1. baddeleyite (ZrO₂), Ti on the Zr site, charge +1, spin 1/2, about C1 symmetry, nucleus: Zr with 7 O at 2.04 to 2.26 Å, 2.26 Å from the atom with the most spin: HSE06 hybrid DFT (remark: a lower, rearranged state exists) net spin on the atom (in its Voronoi cell) -0.010 electrons, net s spin on the atom (in its PAW sphere) -0.002 electrons, net p spin on the atom (in its PAW sphere) -0.001 electrons, net d spin on the atom (in its PAW sphere) -0.008 electrons
2. tetragonal NbAs [I4₁md], isolated 1.77 nm thick (001) slab, asymmetric slab of 12 atomic layers, ordered H adlayer (8.3 atoms/nm²) on the Nb-terminated top surface: r2SCAN meta-GGA (remark: magnetic here, unlike the bulk, perhaps spuriously; functionals differ widely on its moments) density of states at the Fermi level (per atom of the conductor) 0.266 states/(eV atom)
3. bare ruthenium(0001), methoxo(methyl)bis(methylcyclopentadienyl)hafnium adsorbed on a full inhibitor layer of bis(dimethylamino)dimethylsilane (bound by SiMe2(NMe2)2 → SiC6H17N2* + ½ H2; 1.9 per nm²), in-plane cell area 1.57 nm², pressure of the gas 10 Pa: transition-state theory on optB88-vdW//r2SCAN+rVV10 (remark: not checked against measurements; with estimated vibrations) log10 of the equilibrium fractional coverage by the intact molecule, ignoring reactions (250 °C) -6.0
4. clean (111) surface of iridium, surface Ir atom (bonded to 9 Ir, and to As of the adsorbate; 0.1 Å above the adsorbate-free surface's top heavy atom) beside reacted AsH3 (split into As (on Ir) and 3 × H (on Ir)), areal coverage of 0.98 per square nanometer: PBEsol ΔSCF on r2SCAN+rVV10 geometries (remark: its lab check passed, but had no case like this; other products may be lower) core-level Ir 4f7/2 binding energy (from the Fermi level, calibrated to one measured line) 60.45 eV, core-level Ir 4f7/2 binding-energy shift (relative to the substrate's own line) -0.35 eV